Computed values

According to DFT (r2SCAN), the (010) surface of CaAs2O6 in C2/c has a VBM depth below vacuum of 7.36 eV.

At the hybrid DFT (HSE06) level, SrMg2I6 in P-31m, No. 162 shows a calculated minimum vertical gap between the valence and conduction bands of 4.26 eV.